HSE06 predicts that NaLiTa2O6 (R3, rhombohedral) (R3 order with 23% unlike pairs) has an energy relative to the R3 order with 100% unlike pairs of 199.9 meV/atom.

PBEsol gives Na2MgHgF6 (R3, rhombohedral) (R3 order with 50% unlike pairs) an energy relative to the R3 order with 100% unlike pairs of 3.453 meV/atom.